Calculated properties

WC predicts that a freestanding sheet of diarsenic trisulfide (As₂S₃) has an ionization potential of 6.0 eV.

PBEsol gives the (0 0 1) face of scandium aluminate perovskite (9.8 Å thick film) an ionization potential of 6.4 eV.

LDA predicts that the (112̄0) face of B1 Li1 Se2 in P3m1, trigonal (8.8 Å thick film) has an ionization potential of 4.6 eV.

PBE+D3(BJ) predicts that the (0 1 0) face of Al1 Ga2 Li3 O6 in C2/m, monoclinic (13.0 Å thick film) has an ionization potential of 5.7 eV.

PBEsol predicts that a sheet of Ge2SSe has an ionization potential of 4.4 eV.

PBE+D3(BJ) predicts that a freestanding sheet of 3R-MoSSe (3-layer slab) (remark: doubtful) has an ionization potential of 5.7 eV.

PBEsol gives the (0 1 0) face of Ge1 O4 Si1 in Cmmm, orthorhombic (9.2 Å thick film) an ionization potential of 7.6 eV.

HSE06@PBE gives the (112̄0) face of Hg1 S2 Zn1 in P3m1, trigonal (7.9 Å thick film) an ionization potential of 6.6 eV.

HSE06 predicts that the (1 1 0) face of orthorhombic tridymite (silicon dioxide) in C222₁, orthorhombic (4.4 Å thick film) has an ionization potential of 9.7 eV. When SiO2 (amorphous) is measured, the ionisation energy is 9.4 eV.

HSE06+D3(BJ) predicts that a freestanding sheet of Al6 S1 Se3 Te2 (remark: doubtful) has an ionization potential of 6.2 eV.

WC predicts that the (112̄0) face of Cu1 In1 S1 Se1 in P3m1, trigonal (8.0 Å thick film) has an ionization potential of 5.0 eV.

PBEsol predicts that the (112̄0) face of Ag2 Br1 Cl2 Li1 in P3m1, trigonal (3.8 Å thick film) has an ionization potential of 6.3 eV.

LDA predicts that the (0 1 0) face of Ge1 N4 Si2 in P2₁/m, monoclinic (7.4 Å thick film) has an ionization potential of 6.1 eV.

r2SCAN+rVV10 predicts that a freestanding sheet of Bi1 Sb1 Se2 Te1 in R3m, rhombohedral (1 monolayer) has an ionization potential of 5.8 eV.

HSE06 predicts that a freestanding sheet of cadmium(II) chloride (CdCl₂) in R3̄m, rhombohedral (3-layer slab) has an ionization potential of 8.9 eV.

PBE predicts that the (100) surface of GaAl2As3 in I-4m2 (8.0 Å film) has an ionization potential of 5.2 eV.